When the reaction O-Hf(MeCp)2(OMe)* + H2O → O-Hf(MeCp)2(OH)* + MeOH (co-reactant's ligand exchange; following O-H* + Hf(MeCp)2Me(OMe) → O-Hf(MeCp)2(OMe)* + CH4; the grafted Hf is bonded to one O of the surface) on hydroxylated α-cristobalite SiO2(101) with 4.9 single silanols per nm² (A = 1.63 nm² per surface cell) is calculated with rev-vdW-DF2//r2SCAN+rVV10 (remark: r2SCAN+rVV10 missed its lab check on barriers; a higher saddle may lie on the way), the activation energy from the adsorbed state is 1.34 eV, the apparent barrier referenced to separated reactants is 0.64 eV and the reverse activation energy from the adsorbed products is 0.69 eV.
When the band of the torsion of OH bonded to Hf (one mode per cell) at the reacting site before the step (O)2HfCl2* + H2O → (O)2HfCl(OH)* + HCl (earlier: HfCl4 binds at O-H and loses Cl as HCl, then the grafted group loses Cl as HCl to another O-H) on hydroxylated m-HfO2(-111) surface (OH coverage: 2.3 nm⁻² terminal, 2.3 nm⁻² bridging) (in-plane cell area of 1.3 nm²) is calculated with DFT-PBEsol (remark: not checked against measurements), the integrated IR absorption intensity per cell, polarised along the surface normal is 32 km/mol.
We ran r2SCAN+rVV10 on Cl-adsorbed Pt(111) (θ = 3.7 Cl/nm², initially adsorbate-free surface) (surface area of 0.80 nm² per cell) (remark: from a provisional projection; r2SCAN+rVV10's magnetism here may be an artefact) and found that its initial mean ICOHP of intact Pt–Pt backbonds, surface Pt later bonded to 1 added Cl is -1.08 eV and its final-state average ICOHP of the unbroken back bonds to Pt of surface Pt atoms having 1 added Cl neighbours is -1.00 eV.
We ran ωB97X-D3(BJ) on gaseous CHFClI⁻ (doublet, in loosely held pieces, anion of: chlorofluoroiodomethane) and found that its H Hirshfeld spin population is 0.04, its F Hirshfeld spin population is 0.11, its Cl Hirshfeld spin population is 0.15 and its I Hirshfeld spin population is 0.01.
We ran hybrid DFT (HSE06) on hydrogen interstitial (H_i) in a-In-Ga-Zn-O with In:Ga:Zn = 2:3:1 (model 6 (174 atoms/cell), Fermi level at EC, reservoir ½H2) (remark: a learned potential made the glass; the activation energy is too high, to judge by measurements) and found that its E_form,min + E_mig (long-range), charge +1 is 0.46 eV.
When a freestanding Hf0.5Zr0.5O2 membrane with (001) faces and 6 cation layers, derived from the polar oIII polymorph (Pca2_1) (polarization along c, alternating Hf and Zr planes, 1 F⁻ adsorbed on the positive surface and as many H⁺ on the negative surface per 26 Å² cell) is calculated with LDA on r2SCAN+rVV10 geometries (remark: not checked against measurements; rough, as the bare film leaves this phase), the ΔE_rxn per pair of charges added to the faces (clean-slab reference, HF consumed, exothermic if negative) is -2.147 eV.
When the reaction COOH* → CO* + OH* on Si-terminated hexagonal MoSi2(10-11) is calculated with r2SCAN+rVV10//rev-vdW-DF2 (remark: not checked against measurements; the surface itself rearranges), the reaction energy at infinite separation of the adsorbed species is -0.99 eV.
We ran dielectric-dependent range-separated hybrid r2SCAN on substrate-free 1L 2H-MoTe2 containing an intralayer Co interstitial (remark: a charge is only barely stable) and found that its preferred charge state when the Fermi level lies at the middle of the band gap is 0.00 e, its highest thermodynamically stable charge state is 1 e and its most negative stable charge state is -1 e.